compound; space group; case; method; result
Na5Dy4Si4O16F; I-4; -; r²SCAN; "rms displacement along one axis at 298 K (Na) 0.126 Å; rms displacement along one axis at 298 K (Dy) 0.066 Å; rms displacement along one axis at 298 K (Si) 0.065 Å; rms displacement along one axis at 298 K (O) 0.089 Å; rms displacement along one axis at 298 K (F) 0.101 Å"
vanadium(III) chloride (VCl3); P-1; at 300 K; r2SCAN+U+rVV10; "frequency below which heat is carried in 100 nm grains (50%) 62 cm-1; frequency below which heat is carried in 100 nm grains (90%) 146 cm-1"